First-principles data

| Compound | Case | Functional | Remark | Binding energy of the Ru 3d5/2 photoemission line (zero at the Fermi level, calibrated using one measured line) [eV] | XPS chemical shift of Ru 3d5/2 from the substrate component [eV] | Ru 3d5/2 core-level shift excluding final-state screening, relative to the same line of the substrate [eV] | Final-state component of the Ru 3d5/2 CLS (referenced to the substrate line) [eV] |
|---|---|---|---|---|---|---|---|
| clean Ru(0001) | surface Ru atom (bonded to 9 Ru, and to 2 C and Cr of the adsorbate; 0.2 Å above the adsorbate-free surface's top heavy atom; one of 3 alike) beside intact adsorbed Cr(CO)6, 0.99 nm⁻² coverage | r²SCAN ΔSCF on r²SCAN+rVV10 geometries | its lab check passed, but had no case like this; at best metastable, as a reacted form is lower | 279.71 | -0.28 | -0.25 | -0.03 |